Computed values

r2SCAN molecular dynamics gives one impact of a neutral 25 eV Ar atom on α-quartz SiO2(0001) hydroxylated with 9.7 geminal silanols per nm² (at normal incidence, trajectory 1.53 Å from the outermost O and 1.77 Å from H lying 0.1 Å below the top, 0 K substrate, depths referenced to the uppermost host atom, positive downward, negative above it) (remark: one trajectory, not a mean) a shortest projectile–atom distance in the 33.9 fs snapshot of 1.76 Å, a shortest projectile–atom distance in the 46.9 fs snapshot of 2.41 Å, a shortest projectile–atom distance in the 106 fs snapshot of 2.24 Å, a shortest projectile–atom distance in the 163.2 fs snapshot of 2.55 Å, a shortest projectile–atom distance in the 212.1 fs snapshot of 2.01 Å and a shortest projectile–atom distance in the 248.9 fs snapshot of 3.57 Å.

DFT-PBEsol predicts that the band of the bend of OH bonded to two La (mixed with the bend of OH bonded to three La; the 2nd highest in wavenumber of 3 such; one mode per cell) at the reacting site before the step O-H* + HfCl4 → O-HfCl3* + HCl on hexagonal La2O3(0001) hydroxylated to 10.0 OH groups per nm² (cell area 1.2 nm²) (remark: not checked against measurements; one of several forms of this termination; rough, from few k-points) has an absolute IR intensity A per cell (E ∥ surface, both directions summed) of 200 km/mol.

DFT (r2SCAN) predicts that Zn2SnO4 (P4122):Hf_Zn 12.5%, 3.1×10²¹ cm⁻³ (periodic supercell, dopant charge state q = 0, site next to 6 O, undoped r2SCAN cell parameters, site point group 1, SOC not included) (remark: not checked against measurements; another form is close in energy, and other methods may prefer it) has a shift on doping of the fourth-lowest level into which the valence band edge splits of 0.001 eV and a spectral weight of the fourth-lowest level into which the valence band edge splits of 35 %.

binary-encounter-Bethe (BEB) theory on G0W0 levels//ωB97X-D3(BJ) gives gaseous Y(allyl)3 (name: tris(allyl)yttrium) (remark: not checked against measurements) a k_iz (Maxwellian, T_e = 2 eV) of 2e-15 m³/s, a k_iz (Maxwellian, T_e = 3 eV) of 1.1e-14 m³/s, a k_iz (Maxwellian, T_e = 5 eV) of 5.5e-14 m³/s and a k_iz (Maxwellian, T_e = 10 eV) of 2.4e-13 m³/s.

r2SCAN on HSE06 geometries predicts that Os on Zn's site in wurtzite ZnO [P63mc] (charge +1, spin 3/2, about Cs symmetry) (remark: the ground state is unsure) has a total spin population on the O atoms of 0.75 electrons, a total spin population on the Os atoms of 2.10 electrons and a total spin population on the Zn atoms of 0.14 electrons.

HISS + transition-state theory with a kT/h prefactor predicts that an O vacancy near the GeO2/Ge(001) interface (model 2) (1.5 Å into the Ge from interface 1, total charge 0, reaction: Ge-Ge + H2 → Ge-H + H-Ge) (remark: one path at one site in one model; not checked against measurements) has a log10 of the ZPE-corrected forward rate constant in s⁻¹ at 125 °C of -21.6 and a log10 of the ZPE-corrected forward rate constant in s⁻¹ at 400 °C of -7.3.

DD-PBE0 on HSE06 geometries gives Ag_Hf in ordered Hf0.5Zr0.5O2 [Pc, #7] (polar orthorhombic phase, Hf and Zr in alternate (001) planes, charge 0, spin 1/2, about C1 symmetry, nucleus: O with 2 Hf at 2.10 to 2.14 Å, 1 Zr at 2.19 Å and 1 O at 2.20 Å, 2.2 Å from the atom with the most spin) a ¹⁷O isotropic hyperfine coupling constant of -49.8 MHz, a uniaxial hyperfine constant b of the oxygen-17 nucleus (A∥ = a + 2b) of -57.0 MHz, a ¹⁷O quadrupole coupling constant of -4.75 MHz and a Voronoi spin population of the atom of 0.349 electrons.

r2SCAN+rVV10 gives (In, Ta) co-doped SrZrO3 perovskite (1 In and 1 Ta on Zr sites per 8 f.u.) (lowest-energy config. found, stress = 0, SG P-1, pseudocubic a ≤ b ≤ c) (remark: not checked against measurements) an a of 4.081 Å, a unit-cell dimension b of 4.089 Å, a c of 4.100 Å, a cell volume per formula unit of 68.41 Å^3, an average cation–anion–cation bond angle between linked octahedra of 156.1 ° and a greatest deviation of any interaxial angle from 90° of 0.4 °.

LAK on r2SCAN geometries gives a Ga atom (neighbours O at 1.82, 1.85 and 1.88 Å; nearest metal Ga at 2.91 Å; 1.63 Å from the defect) with the most spin in its sphere at an O vacancy (charge +1; the missing O was bonded to 3 Ga; nearest metals Ga at 1.6 Å, Ga at 2.1 Å, Ga at 2.2 Å, Ga at 3.1 Å and Zn at 3.3 Å) in amorphous Ga-Zn oxide (Ga:Zn = 2:1) (remark: not checked against measurements; a learned potential made the glass; the isotropic part lacks core polarization; this form is never the stable one in HSE06) a ⁶⁹Ga isotropic HFC constant of 2233 MHz, a ⁶⁹Ga principal HFCC (smallest in magnitude) of 2152 MHz, a principal ⁶⁹Ga hyperfine coupling constant of intermediate magnitude of 2153 MHz and a largest-magnitude principal value of the ⁶⁹Ga hyperfine tensor of 2395 MHz.

hybrid DFT (HSE06) gives an S-treated OSi2≡Si dangling bond near the interface of the HfO2/SiO2 bilayer on Si(001) (in the silicon, 0.6 Å away from interface 1 with SiO2, top (001) face) (remark: one site in one model; one charge is only metastable; a lower structure may be missing; the passivant also bonds to other atoms; a nearby site is lower; a lower state of another sort isn't counted; its rebonding leaves an atom further out short of a bond; this method missed its lab check) a thermodynamic transition level ε(+1/0) relative to the Si valence band maximum of -0.31 eV.

DFT (r2SCAN) predicts that a free-standing [2-1-10] nanowire (d = 1.07 nm) of TaSi2 [P6_222, #180] (modeled as a periodic Ta10Si20 cell of 30 atoms) (remark: partly reconstructed from the ideal cut; magnetic here, unlike the bulk, perhaps spuriously; functionals differ widely on its moments) has a maximum magnetic moment per atomic site of 0.19 μ_B, a lowest signed atom-resolved magnetic moment (positive along the largest moment) of -0.01 μ_B and a Σμ_i over all atoms in the 30-atom cell of 0.47 μ_B.

LAK ΔSCF on r2SCAN geometries predicts that the O atom (of those within 4 Å) whose 1s level changes most at an O vacancy holding two H (charge 0) in amorphous In-Ga-Zn oxide (In:Ga:Zn = 2:3:1) (remark: not checked against measurements; a learned potential made the glass; some sites include a lasting rearrangement of the glass) has a mean O 1s core-level binding-energy shift over 8 sites (relative to the O mean in the defect-free film) of -0.13 eV, an O 1s BE shift vs. the defect-free film's O mean (lowest of 8 sites) of -1.13 eV, a highest O 1s core-level shift among 8 sites, relative to the mean O 1s binding energy of the defect-free film of 0.33 eV and a dispersion (1 s.d.) of oxygen 1s core-level shifts among 8 sites of 0.45 eV.

LAK on r2SCAN geometries gives crystalline BAs (F-43m) containing 3.12 Mg_B impurities per hundred B sites (1.1×10²¹ cm⁻³) (neutral dopants on a regular lattice, r2SCAN cell of the dopant-free crystal, SOC off) (remark: not checked against measurements) an E_VBM − E_F of 0.298 eV and a height of the conduction-band minimum (CBM) above the Fermi energy of 1.809 eV.

PBEsol on HSE06 geometries predicts that the (Cl_C–F_i) defect complex in 4H-SiC (4H polytype, charge +1, spin 1/2, on the hexagonal site of C, about C1 symmetry, nucleus: Si with 4 C at 1.87 to 1.90 Å, 3.15 Å from the atom with the most spin) has a Voronoi spin population of the atom of 0.014 electrons.

PBEsol on r2SCAN+rVV10 geometries gives a shorted capacitor of tetragonal (P4mm) PbZr0.5Ti0.5O3 (001) between Ir-ended IrAl(001) electrodes (17 cation planes thick, ending in PbO, ordered alloy, CsCl-type IrAl strained to fit the film, abrupt single-domain model) (remark: not checked against measurements; the electrode is strained by up to 5.7%) an out-of-plane electric field E_film (negative if opposed to the polarization P) of 0.1 MV/cm.

PW6B95-D3(BJ)//ωB97X-D3(BJ) gives an intermediate of the gas-phase oxidative addition Ru(CH2CHCHCH2)(CO)2 + CH4 → RuH(CH2CHCHCH2)(CH3)(CO)2 (singlet, with both the old and the new bonds) (remark: not checked against measurements) an enthalpy change from the free reactants at 298 K of -18.8 kJ/mol.